At the DFT-r2SCAN level, Ag self-diffusion along the Σ17 (410)[001] symmetric tilt grain boundary in fcc Ag (remark: this method missed its lab check) shows a migration barrier of the Ag vacancy (along [001]) of 0.23 eV, a migration barrier of the Ag vacancy (along [1-40]) of 0.40 eV and a migration barrier of the Ag self-interstitial (along [001]) of 0.05 eV.